Calculated properties

Formula & Space group & Functional & Remark & Result \\
\hline
KC3O4N5 & P21/c & r²SCAN shifted to the HSE06 gap & - & refractive index at long wavelengths 1.96; electronic permittivity 3.82; refractive index at 589 nm 2.18; birefringence at long wavelengths 0.286; birefringence at 589 nm 0.482; onset of direct absorption at 1 per μm 2.61 eV \\
RbAmGeS4 & P2_1 & HSE & - & theoretical least direct gap 2.04 eV \\
ScTaNi2Pt4 & Pmm2 & r²SCAN & metallic, and in good metals electrons carry most of the heat & bulk over shear modulus 2.67; longitudinal sound speed 4.55 km/s; transverse sound speed 2.27 km/s; mean sound speed 2.55 km/s; Debye temperature 310 K; minimum lattice thermal conductivity 0.84 W/(m K) \\
Ba2Ca3Si7 & P-62m & r²SCAN & - & colour CIELAB (L*) 68; colour CIELAB (a*) -3; colour CIELAB (b*) -7; colour CIELAB (C*) 8 \\
RhPd2Cu & R3m & r²SCAN & - & energy of formation 0.0 eV per atom \\
PtRuO4 & I4_1md & r²SCAN & - & nearest neighbours (Ru–O) 1.96 Å; nearest neighbours (Pt–O) 1.99 Å \\
C14H15FN2O2S & P-1 & HSE & - & theoretical least direct gap 3.98 eV; theoretical band gap with spin-orbit coupling 3.93 eV \\
Cs2LiLaI6 & P-3m1 & r²SCAN+rVV10 & - & quadrupole coupling size (Li) 0.030 MHz; highest NQR line (Li) 0.015 MHz; field gradient Vzz (La) -3.29 ×10²¹ V/m²; field gradient's asymmetry (La) 0.00; quadrupole coupling size (La) 16.4 MHz; highest NQR line (La) 3.51 MHz \\